Calculated properties

In experiments on PbZrO3 (orthorhombic (I), Pbam), the bulk modulus is 154 GPa (K0' fixed at 4, Birch-Murnaghan fit, X-ray diffraction). Calculations on rhombohedral lead zirconate [R3c, #161] with PET-OMAD-S (machine-learned potential) yield a bulk modulus B of 111 GPa.
With HSE, we obtain for TaTl$_{2}$RbO$_{4}$ [Cm, #8] a heat of formation of -1.85 eV per atom.
With r²SCAN, we obtain for BaSr2CaTe4 [P2/m] (+0.5% biaxial strain in the (100) plane) a computed minimum vertical band gap of 2.038 eV.
With PBEsol+SOC, we obtain for NbZrC$_{2}$ [R3m, #160] (remark: doubtful: it includes the strain energy of another functional's geometry) a heat of formation of -0.52 eV per atom.
With SevenNet-0 (machine-learned potential), we obtain for In$_{2}$B$_{2}$O$_{4}$SeS [Cm, #8] a heat of formation of -1.64 eV per atom.
Calculations on AgPdSrBa [Amm2, #38] with PET-OMat-S (machine-learned potential) yield a heat of formation of -0.43 eV per atom.
With LDA, we obtain for PtTiTe$_{4}$ [P$\bar{3}$m1, #164] a mean atomic volume of 24.6 Å3/atom.
Calculations on Hf$_{2}$Ge [I4/mcm, #140] ([001]–[110] shear strain: +1.5%) with PET-OMAD-S (machine-learned potential) yield a lowest q = 0 optical phonon frequency ν$_{opt}$ (minus sign if imaginary) of 80.97 1/cm.
With WC, we obtain for MgHgS2 [R3m] (at 4 GPa) a computed energy gap of 0.85 eV.
Calculations on Mg$_{2}$BaH$_{6}$ [P4/mmm, #123] with vdW-DF-C09 yield a computed minimum vertical band gap of 3.002 eV.
Calculations on Ga2Si2O7 [C2/m] (on the lattice of In2Si2O7) with HSE yield a computed minimum vertical band gap of 3.948 eV.
With r²SCAN+SOC, we obtain for Mo$_{4}$Nb [Fmmm, #69] a mean atomic volume of 16.1 Å3/atom.
Calculations on GaBAsSb [I2$_{1}$2$_{1}$2$_{1}$, #24] with GGA-PBEsol yield a hole effective mass (harmonic mean over directions) of 0.143 m_0, a Hill-averaged shear modulus G$_{H}$ of 58.27 GPa, a Hill-averaged Young's modulus of 141.9 GPa, a maximum zone-centre phonon frequency ω$_{max}$ of the modelled cell of 571.8 1/cm, a polycrystalline Poisson's ratio ν (Hill average) of 0.217 and a Vickers hardness (empirical model) of 8.799 GPa.
With LDA, we obtain for Hg2Zn3S4Se [Imm2] a heat of formation of -0.58 eV per atom.
With GGA-PBEsol, we obtain for ZrHf$_{4}$N$_{4}$ [I4/m, #87] a lattice parameter a of 7.145 Å, a lattice parameter c of 4.496 Å, a mass per unit volume of 12.46 g/cc and an average nearest-neighbor distance ⟨d$_{NN}$⟩ of 2.192 Å.
Calculations on SnHgCu$_{2}$Se$_{2}$Te$_{2}$ [Fmm2, #42] (-1% uniaxial strain parallel to [010]) with GGA-PBEsol (remark: without LO-TO splitting) yield a highest phonon wavenumber at q = 0 (without LO–TO splitting) of 206 1/cm.
With PET-OMat-S (machine-learned potential), we obtain for LiSrSi [P6$_{3}$/mmc, #194] (remark: without LO-TO splitting) a highest phonon wavenumber at q = 0 (without LO–TO splitting) of 342 1/cm.
Calculations on In$_{2}$Zn$_{2}$Ag$_{2}$Se$_{3}$S$_{3}$ [P1, #1] with r²SCAN (remark: doubtful) yield a hole effective mass (harmonic mean over directions) of 0.989 m_0.
Calculations on Pt$_{10}$RhIr [C2/m, #12] (+4.5% equibiaxial strain in (001)) with GGA-PBEsol yield a mean atomic volume of 15.2 Å3/atom.
With HSE, we obtain for Sn$_{2}$CaSr$_{5}$O$_{2}$ [I4/mmm, #139] a computed energy gap of 0.00 eV.
With r²SCAN+rVV10, we obtain for Al$_{3}$PtTa$_{2}$ [P6$_{3}$/mmc, #194] a mean atomic volume of 15.3 Å3/atom.
With r²SCAN, we obtain for MgBaS$_{2}$ [Cmcm, #63] a lowest q = 0 optical phonon frequency ν$_{opt}$ (minus sign if imaginary) of -35.56 1/cm.
With LDA, we obtain for HfVCN [I4$_{1}$md, #109] (remark: doubtful: it includes the strain energy of another functional's geometry) a heat of formation of -1.17 eV per atom.
With HSE, we obtain for Zn$_{3}$Au$_{2}$Pt [P4/mmm, #123] (keeping the NiAu$_{2}$Zn$_{3}$ lattice) (remark: without LO-TO splitting) a highest phonon wavenumber at q = 0 (without LO–TO splitting) of 200 1/cm.
With OFR2, we obtain for InZr$_{4}$AlC$_{2}$ [P$\bar{6}$m2, #187] a DOS near E$_{F}$ (about ±0.2 eV) of 0.310 states/eV per atom.
With r²SCAN, we obtain for TiVMoCo [F-43m] a DOS near E$_{F}$ (about ±0.2 eV) of 0.598 states/eV per atom, a ⟨v$_{F}$⟩ of 2.435 10⁵ m/s, a Drude ħω_p (rms average over x, y and z) of 2.975 eV and a ⟨ρλ⟩ (orientational average) of 20.90 10⁻¹⁶ Ω m².
With GGA-PBEsol, we obtain for ZrHf$_{2}$Te$_{3}$H$_{6}$ [Cm, #8] a bulk modulus B of 97 GPa.
Calculations on Cd$_{2}$AuNi [R3m, #160] with AM05 yield a DOS near E$_{F}$ (about ±0.2 eV) of 0.614 states/eV per atom and a ⟨v$_{F}$⟩ of 4.964 10⁵ m/s.
With r²SCAN+D3(BJ)-ATM, we obtain for W$_{2}$InCuO$_{8}$ [C2/c, #15] a heat of formation of -2.02 eV per atom.
Calculations on Rh5Ni [P4/mmm] with BEEF-vdW yield a DOS near E$_{F}$ (about ±0.2 eV) of 1.603 states/eV per atom.
With r²SCAN+SOC, we obtain for Y4Rh3Pd [P4/mmm] a computed energy gap of 0.00 eV.
As measured, unstrained HfSe2 (P-3m1) has a band gap of 1.13 eV. With HSE, we obtain for CdI2-type hafnium diselenide ([1$\bar{1}$00]–[11$\bar{2}$0] shear strain: +1.8%) a computed energy gap of 1.08 eV.